DFT results

ordered MoS1.5Se0.5, sheet, biaxial strain ε_∥ = -2.4%; BLYP (remark: doubtful); VBM depth below vacuum 5.67 eV
ordered Ta0.2Nb0.8N [P-6m2], (0001) plane strained biaxially by +0.5%; PW91; average DOS within approximately ±0.2 eV of the Fermi level 0.108 states/eV per atom
As1 Te1 [Fm-3m]; r²SCAN; formation energy 0.14 eV per atom
Mg1 S1 Sn1 Te1 [P4/mmm], at 1 GPa; GGA-PBE; average DOS within approximately ±0.2 eV of the Fermi level 0.099 states/eV per atom
ordered Hf0.5Zr0.5 [P-6m2], at 3 GPa; MACE-MPA-0 (machine-learned potential); frequency of the lowest Γ-point optical mode (negative values denote imaginary frequencies) 63.01 cm⁻¹
BaHfAl4 [F-43m], +1% biaxial strain in the (111) plane; GGA-PBE; a 8.015 Å; mass density 5.467 g/cc; ⟨d_NN⟩ 2.967 Å; minimum distance from Al to its nearest neighbors 2.804 Å; first-shell Al bond distance (max.) 2.875 Å; out-of-plane strain normal to (111) -0.879 %
Ag1 O1 Rb1 [I4/mmm], (100) plane strained biaxially by -0.5%; GGA-PBEsol (remark: doubtful); hole conductivity effective mass (directional harmonic mean) 3.593 m_0
LaSiGeTaO8 [I-4m2]; SevenNet-0 (machine-learned potential) (remark: without LO-TO splitting); highest optical phonon frequency at Γ 842 cm⁻¹
S1 Se3 Sn1 Ti1, sheet, uniaxial strain of +2% parallel to the shortest primitive vector, no Poisson relaxation; DFT-LDA (remark: doubtful); energy relative to the unstrained structure 2.936 meV/atom
Bi1 Cd1 K1 [P4/nmm]; r²SCAN; Hill-averaged shear modulus G_H 11.36 GPa; VRH-averaged elastic modulus E 29.09 GPa; C11 45.93 GPa; C12 12.32 GPa; C13 13.09 GPa; C33 32.07 GPa
Sc3Y2AlN6 [C2/m]; PET-MAD-S 1.6 (machine-learned potential); frequency of the lowest Γ-point optical mode (negative values denote imaginary frequencies) -125.8 cm⁻¹
AgCu5Sn2 [Pm]; GGA-PBEsol; minimum distance from Sn to its nearest neighbors 2.666 Å; first-shell Sn bond distance (max.) 2.961 Å